Computed values

formula & system & theory & remark & result \\
\hline
Al$_{0.67}$Sc$_{0.33}$N with 16.7% cation-site Ga doping in the layered-hexagonal (h-BN-type) phase, layers held planar & clamped to the wurtzite phase's (0001) plane at -3% biaxial strain, one quasi-random Al24Sc16Ga8N48 cell & r2SCAN+rVV10 & not checked against measurements & energy referenced to the wurtzite film 494.5 meV per formula unit \\
an isolated pair of neutral Xe atoms & lowest electronic state found, relative to the separate atoms & scalar-relativistic LDA & the same calculation in r2SCAN missed its lab check on noble gases' repulsion below 80 eV & interatomic potential at 1.4 Å 90.30 eV; interatomic potential at 1.5 Å 66.51 eV; interatomic potential at 1.6 Å 49.50 eV; interatomic potential at 1.8 Å 28.35 eV; interatomic potential at 2 Å 16.15 eV; interatomic potential at 2.2 Å 9.113 eV \\
β-Si3N4(0001) with 6.0 F and 6.0 NH per nm² & recoil ejection of NH from the surface, kick along the outward normal to the group NH as a whole, which has 2 N-Si bonds to the surface and whose N lies 1.32 Å below the highest atom, 1.50 nm² cell at 0 K, one trajectory after a recoil of 12.06 eV & r2SCAN molecular dynamics & - & E$_{kin}$,⊥(NH) at t = 4.46 fs 9.82 eV; E$_{kin}$,⊥(NH) at t = 9.73 fs 5.86 eV; E$_{kin}$,⊥(NH) at t = 16.45 fs 3.36 eV; E$_{kin}$,⊥(NH) at t = 24.87 fs 2.15 eV; E$_{kin}$,⊥(NH) at t = 35.13 fs 1.53 eV; E$_{kin}$,⊥(NH) at t = 47.59 fs 0.77 eV \\
F atom elimination from C$_5$F$_{12}$ upon gas-phase electron capture to leave the CF$_3$CF$_2$CFCF$_2$CF$_3$⁻ anion & parent molecule: perfluoropentane & ωB97M-V//ωB97X-D3(BJ) & not checked against measurements & thermodynamic threshold energy at 0 K 2.07 eV \\